Simulation summary

crystal, space group, system, theory, remark, result
Ti diffusion along the Σ7 (21-30)[0001] symmetric tilt grain boundary in hcp Ru, -, -, r2SCAN, this method missed its lab check, energy of the substitutional Ti above the most stable state of Ti there 0.00 eV; energy of the pair of substitutional Ti and a vacancy on Ru sites above the most stable state of Ti there 1.39 eV; energy of the Ti interstitial or interstitialcy above the most stable state of Ti there 1.14 eV
"sphalerite-type AlN with Zn and Sn occupying 4.17% and 4.17% of the cation sublattice, respectively", -, "stress-free, one quasi-random Al44Zn2Sn2N48 cell", PBEsol, the same calculation in HSE06 missed its lab check, theoretical band gap (counting any defect levels) 2.0 eV
"thermal ALD of Ti5Si3 on Si/Ti-terminated Ti5Si3(0001) using TiI4, SiHCl3 and H2 in sequence", -, "doses: 10 Pa for 2 s then 100 Pa for 10 s then 100 Pa for 10 s, with 5 s purges", a mean-field microkinetic model on optB88-vdW//rev-vdW-DF2 (worse than guessing on published processes), "this model missed its lab check; some by-products' volatility is assumed; no growth of Ti5Si3; that may be false, as this functional puts deposition too far uphill", net Si growth per cycle (200 °C) -0.017 atoms/nm²; net Ti growth per cycle (200 °C) -0.028 atoms/nm²
α-quartz silica, P3221, "pair made of a substitutional S impurity at the O site and a substitutional Hf impurity at the Si site, charge 0", r2SCAN, such values missed their lab check, "initial-state Si 2p binding-energy shift from the perfect crystal (one atom 3.5 Å from the defect's centre) -0.22 eV; initial-state O 1s binding-energy shift from the perfect crystal (one atom 3.5 Å from the defect's centre) -0.01 eV; initial-state O 1s binding-energy shift from the perfect crystal (one atom 3.8 Å from the defect's centre, the lower in value of 2 sorts there) -0.15 eV; initial-state O 1s binding-energy shift from the perfect crystal (one atom 3.8 Å from the defect's centre, the higher in value of 2 sorts there) -0.04 eV; initial-state Si 2p binding-energy shift from the perfect crystal (one atom 3.8 Å from the defect's centre) -0.01 eV; initial-state Si 2p binding-energy shift from the perfect crystal (one atom 3.9 Å from the defect's centre) -0.16 eV"
RuCp2 adsorbed on graphite(0001), -, "coverage 0.77 per nm², intact", r2SCAN+rVV10, -, net Bader charge on the adsorbate -0.01 e; work function change on adsorption -0.03 eV
bare MgO(100) surface, -, "surface Mg atom (bonded to 4 O, and to F of the adsorbate; level with the adsorbate-free surface's top heavy atom; one of 3 alike) beside reacted XeF2 (split into Xe (with no bond to the surface) and 2 × F (on Mg)), coverage 0.71 per nm²", r2SCAN+rVV10, other products may be lower, shortest bond length Mg-O 2.03 Å; longest bond length Mg-O 2.10 Å; bond length Mg-F (to the adsorbate) 2.29 Å
diffusion of the pair of substitutional B and a vacancy on Si sites in bulk MnP-type NiSi, -, -, RPBE, not checked against measurements, migration barrier 0.78 eV
bare Cu(100), -, "surface Cu atom (bonded to 8 Cu, and to F of the adsorbate; 0.1 Å above the adsorbate-free surface's top heavy atom; one of 2 alike) beside adsorbed atomic F, coverage 0.99 per nm²", r2SCAN+rVV10, -, shortest bond length Cu-Cu 2.47 Å; longest bond length Cu-Cu 2.67 Å; bond length Cu-F (to the adsorbate) 1.94 Å